Calculated properties

NiO (nickel(II) oxide), two-dimensional structure / WC / net magnetic moment μ: 0.55 μ_B/atom
Ru$_2$AlO$_4$ (Fd$\bar{3}$m) / AM05 / net magnetic moment μ: 0.15 μ_B/atom
CsCl-type MnHg (Pm-3m) / DFT (PBE) / net magnetic moment μ: 0.00 μ_B/atom
VAsBr (P3m1), -1% strain applied along the [1$\bar{1}$00] axis / optB88-vdW / net magnetic moment μ: 0.24 μ_B/atom
maricite NaMnPO4 (Pnma), -0.5% biaxial strain in the (100) plane / DFT (r2SCAN) (remark: not the ground state) / net magnetic moment μ: 0.71 μ_B/atom
CrTaTe4 (P2/m) / LDA (VWN) / net magnetic moment μ: 0.41 μ_B/atom
WV$_3$S$_4$Te$_4$ (P3m1) / hybrid DFT (HSE06) / net magnetic moment μ: 0.28 μ_B/atom
Zr$_2$VRu$_3$Si$_3$ (Amm2), [100]–[010] shear strain: +5.4% / TPSS / net magnetic moment μ: 0.16 μ_B/atom